Simulation summary

formula, system, theory, remark, result
CH2OH(ads) on Ir(111) precovered with cyclopentadienyl (Cp) groups at 1.9 per nm², simulation cell of 1.61 nm² in the surface plane, r2SCAN+rVV10//rev-vdW-DF2, the same calculation in rev-vdW-DF2 missed its lab check on clean surfaces; the layer has a lower arrangement that the search missed, "formation energy (against CH4(g), H2O(g) and H2(g)) 0.87 eV"
adsorbed Ru atom on O-covered Ru(10-15) (O coverage 11.8 nm⁻²), simulation cell of 1.35 nm² in the surface plane, r2SCAN+rVV10//rev-vdW-DF2, "the same calculation in rev-vdW-DF2 missed its lab check on clean surfaces; the layer rearranges into a higher form than its reference, and a lower one may exist; the search may have missed a lower arrangement of the layer", formation energy (against Ru(s)) -0.04 eV; change in adsorption energy from the clean surface (positive if weaker) -0.45 eV
O_i near the SiO2/Si(001) interface in model 3, "EF at the VBM of Si, vs. O2 molecules, 0.1 Å into the Si from interface 1, bonded to 2 Si (charge 0) and 2 Si (charge -2)", DFT-HSE06, one site in one model; not checked against measurements, formation energy (charge 0) -3.88 eV
oxygen interstitial (O_i) in the vicinity of the SiO2–4H-SiC(1-100) interface, "1.8 Å into the 4H-SiC from interface 2, bonded to 1 C + 1 Si at charge +2, bonded to 3 Si at charge -2, Fermi level at the VBM of 4H-SiC, against O2 molecules", DFT-r2SCAN, one site in one model; not checked against measurements, formation energy (charge +1) -0.64 eV; formation energy (charge -2) 4.80 eV
atomic H on Al/Sc-terminated Al3Sc(111) precovered with 3.0 cyclopentadienyl (Cp) groups per nm², simulation cell of 2.03 nm² in the surface plane, RPBE//rev-vdW-DF2, the same calculation in rev-vdW-DF2 missed its lab check on clean surfaces; the surface itself rearranges; may include a further rebuilding of the surface, formation energy (against H2(g)) -0.21 eV
Ni(CH2CHCH2)Cp adsorbed on Al-terminated NiAl(100), -, RPBE//rev-vdW-DF2, the same calculation in rev-vdW-DF2 missed its lab check, "formation energy (against Ni(CH2CHCH2)Cp(g)) -1.91 eV; formation energy (against Ni(s), CH4(g) and H2(g)) 8.72 eV"
CHOH adsorbed on Mo(110) precovered with 3.6 PF3 per nm², 1.12 nm² cell, rev-vdW-DF2, this method missed its lab check on clean surfaces, "formation energy (against CH4(g), H2O(g) and H2(g)) 0.76 eV"
molecule of O2 occupying an interstice of a low-density amorphous InGaZnO4 network (mass density 4.75 g/cm³), "avg. of sites next to voids, EC − EF = 0, ref. O2(g)", HISS, "a learned potential made the glass; not checked against measurements, and a related check on crystals missed; without dispersion", formation energy (charge 0) -0.03 eV; formation energy (charge -1) -0.94 eV; formation energy (charge -2) -1.22 eV
"substitutional Zn on the Si site near the a-SiO2/a-InGaZnO4 interface, model 2", "5.7 Å into the amorphous SiO2 from interface 2, at a site bonded to 4 O, Fermi level at the VBM of amorphous InGaZnO4, against hcp Zn and Si", DFT-HSE06, one site in one model; not converged with the cell's size; a hybrid's energy for a metal is a doubtful reference; not checked against measurements, formation energy (charge 0) 8.58 eV
Al(CH3)2 on Al/Ir-terminated IrAl(110) in the presence of preadsorbed chlorine (7.8 × 10¹⁴ atoms/cm²), simulation cell of 1.02 nm² in the surface plane, optB88-vdW//rev-vdW-DF2, the same calculation in rev-vdW-DF2 missed its lab check on clean surfaces, "formation energy (against Al(s), CH4(g) and H2(g)) -0.42 eV"
CH3CH2CH2C(ads) on the mixed Mo–Si termination of tetragonal MoSi2(110), -, RPBE//rev-vdW-DF2, the same calculation in rev-vdW-DF2 missed its lab check, formation energy (against CH4(g) and H2(g)) 3.38 eV
Al(N(CH3)2) adsorbed on Al-terminated D023-ZrAl3(110), -, rev-vdW-DF2, this method missed its lab check, "formation energy (against Al(s), CH4(g), NH3(g) and H2(g)) 0.86 eV"
SiH2Cl adsorbed on Si-terminated CoSi2(111) precovered with 2.7 Me-amd per nm², "1.49 nm² cell, Me-amd: N,N'-dimethylacetamidinate", RPBE//rev-vdW-DF2, the same calculation in rev-vdW-DF2 missed its lab check on clean surfaces; the layer has a lower arrangement that the search missed, "formation energy (against SiH4(g), HCl(g) and H2(g)) -1.11 eV"
"C(ads) on Ti5Si3(0001), Si/Ti-terminated", -, optB88-vdW//rev-vdW-DF2, the same calculation in rev-vdW-DF2 missed its lab check; the program warned about an electronic state; an adsorbed atom has sunk below the surface, formation energy (against CH4(g) and H2(g)) -1.41 eV
CH2CCH adsorbed on η2-CuAl(001) terminated by Al and Cu (axes b < c < a), -, rev-vdW-DF2, this method missed its lab check, formation energy (against CH4(g) and H2(g)) 3.37 eV
CH3CHI adsorbed on I-precovered Rh(111) with 5.0 I atoms per nm², simulation cell of 1.01 nm² in the surface plane, optB88-vdW//rev-vdW-DF2, the same calculation in rev-vdW-DF2 missed its lab check on clean surfaces, "formation energy (against CH4(g), HI(g) and H2(g)) 1.22 eV"